Calculated properties

When gaseous SiCpCl (name: chloro(cyclopentadienyl)silicon) is calculated with binary-encounter-Bethe (BEB) theory on Hartree-Fock orbitals with an ωB97M-V threshold (remark: not checked against measurements), the total electron ionization cross section at 10 eV is 0.345 Å², the total electron ionization cross section at 12 eV is 1.47 Å², the total electron ionization cross section at 15 eV is 3.44 Å², the total electron ionization cross section at 20 eV is 7.14 Å², the total electron ionization cross section at 30 eV is 12.4 Å² and the total electron ionization cross section at 50 eV is 16.5 Å². When the reaction Hf-O + NH3 → Hf-NH2 + H-O of one molecule with one Hf-O bond in HfO<sub>2</sub> in non-crystalline form (at one 1.92 Å bond selected for low transition-state and product energies, attacked Hf coordinated by 7 O, leaving O by 2 Hf, Hf–O–Hf angle 113°) is calculated with transition-state theory on r²SCAN+rVV10 (remark: not checked against measurements; a learned potential made the glass; other bonds change too; the search is unsure in glasses with a metal; the attacked bond doesn't fully break; no tunnelling or back reaction), the reaction rate per bond at 400 °C in equilibrium with a gas reservoir at 1 bar (log10 of the value in s⁻¹) is 4.1 and the reaction rate per bond at 900 °C in equilibrium with a gas reservoir at 1 bar (log10 of the value in s⁻¹) is 4.4. We ran RPBE on rescaled rev-vdW-DF2 geometries on the Rh(100) slab with a single Si-for-Rh substitution at 1.8 Å depth (remark: the same calculation in rev-vdW-DF2 missed its lab check on pure metals) and found that its reaction energy ΔE for host + Si(s) → Si-substituted host + Rh(s) is -1.45 eV and its segregation energy relative to the equivalent site 3.7 Å below the surface (negative if this site is favored) is -0.33 eV. We ran PBE0-D3(BJ) on r²SCAN+rVV10 geometries on the reaction Si-H + NH3 → Si-NH2 + H2 of one molecule with one Si-H bond in hydrogenated amorphous silicon carbonitride (SiCN:H) with 21% H (modelled as Si46N32C26H28) (at one 1.48 Å bond picked as typical, with the attacked Si bonded to 1 H, 1 N and 2 C, and the leaving H to 1 Si) (remark: the glass is a bond-switching model; this glass's gap and easiest reactions may be those of defects) and found that its calculated band gap at Γ of the host cell before the molecule is added is 4.65 eV, its calculated supercell band gap at Γ with the unreacted molecule nearby is 4.65 eV, its calculated E<sub>g</sub>(Γ) at the transition state is 4.68 eV and its calculated Γ-point band gap of the product supercell is 4.64 eV.